According to HSE, MgAu$_{4}$Zn$_{2}$Al (#166) has a density of electronic states g(E) within roughly 0.4 eV on either side of the Fermi level of 0.216 states/eV per atom.
At the r²SCAN level, PdAu$_{3}$Cu$_{4}$Sn$_{4}$ (#107) shows a theoretical density of 11.10 g/cm³, a mean distance to the closest neighbouring atom of 2.707 Å, a cell length a of 5.720 Å, a cell length c of 13.04 Å, an average nearest-neighbor distance around Pd (CN = 9) of 2.758 Å and an average nearest-neighbor distance around Au (CN = 9) of 2.782 Å.
According to GGA-PBEsol, an Al atom occupying a Fe lattice site (site 1 of 3) in Fe$_{3}$PtPdNi$_{11}$ (#25) (1 of 6 replaced) has a density of electronic states g(E) within roughly 0.4 eV on either side of the Fermi level of 1.024 states/eV per atom, a spin polarization around the Fermi energy of -51.42 %, a total magnetization of the cell of 28.1 μ_B and a maximum atom-resolved spin moment of 2.927 μ_B.
At the N12 level, the (100) surface of CuInSn (P4/nmm) (4.5 Å film) shows a specific surface energy of 0.60 J/m².